According to GGA-PBEsol, ScTiC2 (R-3m) (+2% uniaxial strain along [0001], other dimensions held) has a mean distance to the nearest neighbour of 2.213 Å, a shortest distance from Ti to its first shell of neighbours of 2.181 Å and a longest distance from Ti to its first shell of neighbours of 2.181 Å.
At the GGA-PBE level, ScB5N6 (P3m1) shows a density of 3.587 g/cm³, a mean distance to the nearest neighbour of 1.609 Å, a lattice constant a of 2.666 Å, a lattice constant c of 13.77 Å and a mean distance from the Sc site to its 4 nearest neighbours of 1.982 Å.
According to rev-vdW-DF2, SnTiMoSe6 (Cm) has a density of 6.025 g/cm³, a mean distance to the nearest neighbour of 2.583 Å, a lattice constant a of 13.80 Å, a lattice constant b of 3.502 Å, a lattice constant c of 8.679 Å and a β of the conventional cell of 104.6 °.
According to GGA-PBEsol, Pb2SnTiO6 (P21/c) (remark: without LO-TO splitting) has a top optical phonon of 746 cm⁻¹.
At the MACE-MPA-0 (machine-learned potential) level, ScVB4 (Pmmm) shows a volume of 9 Å³ per atom.
According to PBE+U, TlCoVO4 (Cm) has a largest spin moment on one atom of 2.710 μB.
At the GGA-PBE level, Ga4P2AsSb (Cm) (on the lattice of In4P2AsSb) shows a mean distance to the nearest neighbour of 2.603 Å and a mean distance from the Ga site to its 4 nearest neighbours of 2.681 Å.
According to GGA-PBEsol, InGaAsSb (R3m) (+0.75% uniaxial strain along [11-20]) has a mean transverse strain of -0.204 %.
At the GGA-PBEsol level, CaLa2HfO6 (P21/c) shows a volume of 14 Å³ per atom.
According to GGA-PBEsol, Ti2CN (P4/mmm) (+2% uniaxial strain along [100]) has a calculated band gap of 0.0 eV.
According to rev-vdW-DF2, Sn5O6 (P21/c) (+2.4% uniaxial strain along [001]) has a longest distance from O to its first shell of neighbours of 2.152 Å and a mean transverse strain of -0.896 %.
At the GGA-PBE level, GaH2F (P4/mmm) shows a density of states within about 0.2 eV of the Fermi level of 0.062 states/eV per atom.